PBEsol on r2SCAN+rVV10 geometries predicts that a polar o-phase (Pca21) Hf0.5Zr0.5O2 (100) film with 6 layers of metal ions and vacuum on both sides (polar axis c, Hf and Zr in alternate planes, 1×2 cell, bare, doped with 1 Ce for Hf per 51 Å² cell, dopants in the outermost cation layer at the face with the lower vacuum level before doping) (remark: not checked against measurements; the doped film is only metastable; includes a lasting rearrangement of the host) has a Ce incorporation energy per Ce (fluorite CeO2 in, monoclinic HfO2 out) of -0.360 eV per Ce and a doping-induced change in the work function difference between faces (initially higher vacuum-level face minus initially lower) of 0.35 eV.

PBEsol on r2SCAN+rVV10 geometries predicts that a freestanding (101)-oriented tetragonal ZrO2 (P42/nmc) thin film with a thickness of 6 cation layers (3.6 × 3.6 × 5.2 Å indexing cell, bare, 1 Zr replaced by Ce per 45 Å² cell, dopants in the top cation layer) (remark: not checked against measurements) has a Ce incorporation energy per Ce (fluorite CeO2 in, monoclinic ZrO2 out) of -0.656 eV per Ce and a change in the vacuum level difference across the slab relative to the undoped slab (surface closer to the dopants minus surface farther away) of -0.33 eV.